ωB97X-D3(BJ) predicts that the transition state of the gas-phase silylation TaH3Cp2 + Si2H6 → TaH2(SiH3)Cp2 + SiH4 (singlet path) has a Si-H distance (forming bond) of 1.86 Å and a Mayer bond order (MBO) of the Si–H bond being formed of 0.25.
B3LYP-D4/C-PCM gives the second transition state in the aqueous oxidation of the Si-H bond of SiF3-H by H2O2 with HCl (3 further explicit waters, etchant at 1 mol/L, its parts already together, multistep oxidation; at this point: Si-O forms, H-O forms, Si-H breaks, O-O breaks and H transfer) a Si–H(leaving group) distance of 1.554 Å, an imaginary frequency magnitude of 568 cm-1, a Si-O distance (forming bond) of 2.911 Å and an attack angle relative to the bond to the leaving group of 95 °.
ωB97X-D3(BJ) predicts that the vapor-phase ligand metathesis of RhCl3 with SiH(CH3)3 giving RhHCl2 and SiCl(CH3)3 has a length of the reacting Si–H bond in the second reactant of 1.49 Å, a Mayer bond index for the Si-H bond that reacts in the second reactant of 0.94 and a Hirshfeld charge on Si in the second reactant of 0.36 e.